Simulation summary

RPBE run on titanium nitride (space group Fm3̄m, #225), ordered Si-for-Ti substitution (1 per 8 Ti sites), neutral Ti7SiN8 cell of symmetry Fm-3m, in tension along [100], other stresses relaxed (remark: not checked against measurements; earlier instabilities weren't tested; the pure host has one before its peak) finished: ideal tensile strength σ_ideal at the first Cauchy stress maximum = 26.3 GPa, critical engineering strain ε_c at peak tensile stress = 10.6 %, Δσ_ideal/σ_ideal(pure host) = -7.1 %
r²SCAN run on 4H-silicon carbide, Fe interstitial (Feᵢ), 4H, q = -2 finished: 4-atom average of the C net atomic charge (Bader) at 2.0 Å from the defect center = -2.71 e, 6-atom average of the Si net atomic charge (Bader) at 2.2 Å from the defect center = 2.63 e, 5-atom average of the C net atomic charge (Bader) at 3.6 Å from the defect center = -2.75 e, 3-atom average of the Si net atomic charge (Bader) at 3.8 Å from the defect center = 2.77 e
r2SCAN+rVV10 run on α-cristobalite SiO2(101) with 4.9 single silanols per nm², gain peak (mostly the O-H stretch of OH bonded to Si) in the infrared difference spectrum (after less before, reacting groups only, field normal to the surface, 20 cm-1 line width) of the step O-SiMe3* + Si2Cl6 → O-Si(SiCl3)Cl2* + SiMe3Cl (earlier: SiMe3(NMe2) binds at O-H and loses NMe2 as HNMe2; SiCl3 = trichlorosilyl), 1.6 nm² cell (remark: not checked against measurements; the product may have lower forms) finished: height-matched single-line IR intensity gained per simulation cell = 46 km/mol
RPBE ΔSCF on r2SCAN+rVV10 geometries run on clean Rh(111) surface, O atom (bonded to N) of intact adsorbed Co(CO)3(NO), coverage 1.01 × 10¹⁴ cm⁻² (remark: its lab check passed, but had no case like this; at best metastable, as a reacted form is lower; a charge-transfer final state, so the main line may lie higher) finished: O 1s binding energy (referenced to the Fermi level, calibrated to one measured line) = 532.72 eV
r²SCAN run on amorphous Ga-Zn oxide (Ga:Zn = 1:1), Zn atom (bonded to 4 O; 3.68 Å from the defect) at interstitial H (charge -1; as H on metal; nearest metals Ga at 1.5 Å, Zn at 2.1 Å, Ga at 2.7 Å, Zn at 2.9 Å and Ga at 3.1 Å) (remark: not checked against measurements; a learned potential made the glass; usually not the lowest form at this charge; includes a lasting rearrangement of the glass; without the cell's charged background, about 0.2 eV higher per unit of positive charge; with the core hole its sign may differ) finished: initial-state Zn 1s binding energy relative to the average for zinc in the defect-free film = 0.16 eV, ΔE_B(Zn 1s, initial state) with respect to the same site in the defect-free cell = 0.03 eV
LAK on r2SCAN geometries run on a-InZnO (In:Zn = 1:3), O atom (bonded to 4 Zn; 3.80 Å from the defect) at interstitial H (charge -1; as a hydroxyl; nearest metals In at 2.6 Å, Zn at 2.7 Å, In at 2.7 Å, Zn at 2.9 Å and Zn at 2.9 Å) (remark: such values missed their lab check; a learned potential made the glass; it may ionize in a larger cell; metals trap two of the electrons, and in HSE06 such forms are almost never as stable as charge +1; includes a lasting rearrangement of the glass) finished: ¹⁷O C_Q = 2.05 MHz
r2SCAN on HSE06 geometries run on zircon (ZrSiO₄), P-vacancy pair (P_{Si}–Va_{O}), charge 0, spin 1/2, about Cs symmetry, nucleus: O with 1 Si at 1.63 Å and 2 Zr at 2.16 to 2.19 Å, 2.16 Å from the atom with the most spin finished: ¹⁷O quadrupolar coupling constant C_Q = -2.82 MHz, Voronoi atomic spin population ρ = 0.058 electrons
rev-vdW-DF2 run on bare Ir(111) surface, ordered monolayer of the carboxylic acid C7HF5O2 (R-COOH → RCOO* + ½ H2, R = pentafluorophenyl), 2.62 molecules/nm², 1 per cell (remark: not checked against measurements) finished: bare-surface work function Φ_0 = 5.78 eV